Computed values

| Crystal | Case | Theory | ⁹¹Zr quadrupole coupling constant CQ [MHz] | net spin within the atom's Voronoi cell [electrons] |
|---|---|---|---|---|
| baddeleyite (zirconium(IV) oxide) | substitutional Mg impurity at the Zr site adjacent to a substitutional N impurity at the O site, charge +2, spin 1/2, on the O site with 3 Zr at a mean 2.09 Å, about C1 symmetry, nucleus: Zr with 7 O at 2.09 to 2.28 Å, 3.31 Å from the atom with the most spin | r2SCAN on HSE06 geometries | -44.0 | 0.011 |